Simulation summary

- AlP0.5625As0.4375–Ga0.75In0.25P heterointerface grown on GaAs(001): HSE06 + spin-orbit coupling barrier height for electrons going from AlP0.5625As0.4375 to Ga0.75In0.25P 0.375 eV, barrier height for holes going from AlP0.5625As0.4375 to Ga0.75In0.25P -0.359 eV, calculated E_g(AlP0.5625As0.4375) 1.902 eV, calculated E_g(Ga0.75In0.25P) 1.919 eV
- Pb3O4 (100)/rhombohedral BaTiO3 (11-20) junction: r2SCAN+rVV10 with HSE06 band edges barrier height for holes going from Pb3O4 to BaTiO3 0.70 eV, barrier height for electrons going from BaTiO3 to Pb3O4 -1.23 eV
- Pm-3m RuAl(110) on P-4m2 InGaAs2(100) [zincblende (110)]: r2SCAN+rVV10 (remark: this method failed a lab check: work of separation) interfacial work of separation 2.28 J/m^2
- Mg substituting for Ga at the Pd(001)/GaN(0001) interface, at a coverage of 1.42 × 10¹⁴ atoms cm⁻²: DFT-r2SCAN (remark: a lone dopant may differ; an idealized interface; this method failed its lab check on Si and Ge) electron Schottky barrier height shift, doped minus undoped 0.14 eV
- HfTe5 (010) deposited on SmRh (100): r2SCAN+rVV10 interfacial work of separation 1.79 J/m^2, minimum interfacial distance 3.02 angstrom, junction contact potential 1.18 eV
- P4/mbm V3B2(100) on Pnnm FeP2(001): r2SCAN+rVV10 with HSE06 band edges (remark: this method failed a lab check: a barrier's change between two metals on one substrate) n-type barrier height 0.75 eV, p-type barrier height 0.87 eV
- Ir (110)/PtSe2 monolayer: r2SCAN+rVV10 with HSE06 band edges (remark: this method failed a lab check: a barrier's change between two contacts, against spectra) n-type barrier height 1.063 eV, p-type barrier height 0.678 eV
- In substituting for Si at the TiSi(111)/Si(001) interface, at a coverage of 1.12 × 10¹⁴ atoms cm⁻²: DFT-r2SCAN (remark: a nearly equal site gives another shift; an idealized interface; this method failed its lab check) energy on the substitutional site in the interior of Si relative to the main interface site 1.16 eV, ΔE (substituting for Si in Si atomic layer 7, with respect to the main interfacial site) 1.02 eV, site energy when replacing a host atom in the third silicon atomic layer, with the main interface site taken as zero 0.62 eV, energy difference ΔE (substitutional site in the 2nd Si atomic plane minus main interfacial site) 0.00 eV, relative energy when substituting for Si in the first Si atomic layer (main interface site = 0) 0.00 eV, relative energy (Si site in bulk-like TiSi vs. main interface site) 1.92 eV
- substitutional P on the Si site at the Ti(0001)/4H-SiC(0001) interface, at a coverage of 3.05 × 10¹⁴ atoms cm⁻²: DFT-HSE06 (remark: the reference site may not be converged; a lone dopant may differ; an idealized interface; the same calculation in r2SCAN failed its lab check on Si and Ge) segregation energy from bulk 4H-SiC -1.59 eV
- amorphous Si0.6Al0.4O1.8 on a Si substrate: DFT-r2SCAN (remark: a learned potential made the glass; this method failed its lab check) dielectric layer mass density 2.327 g/cm3, insulator ε_∞ 2.228
- Ti5Si3(0001)//Si0.5Ge0.5(111) interface, Se on Ge/Si site, at a coverage of 1.88 × 10¹⁴ atoms cm⁻²: DFT-HSE06 (remark: another sort of site lies lower; the contact is strongly strained; a lone dopant may differ; an idealized interface; the same calculation in r2SCAN failed its lab check) dopant energy at the interface relative to that in bulk Si0.5Ge0.5 -2.52 eV, dopant energy at the interface relative to that in bulk Ti5Si3 -0.71 eV, impurity transfer energy from bulk Si0.5Ge0.5 to bulk Ti5Si3 -1.81 eV
- PtBi contact on ZnO (10-10): DFT-r2SCAN specific interfacial energy 1.23 J/m^2